The reaction C3H8(g) → CH(CH3)2* + H* (dissociative adsorption; CH(CH3)2 goes to the Al adatom and H to the N rest atom) at an adatom and the nearest rest atom (bare Al and bare N) on clean AlN(000-1) surface with aluminum adatoms in a (2×2) arrangement (A = 1.00 nm² per surface cell) was studied in RPBE//r²SCAN+rVV10 (remark: not checked against measurements), where its adsorption energy before reaction (negative if bound) equals -0.01 eV and its reaction energy relative to the separated reactants equals -1.74 eV.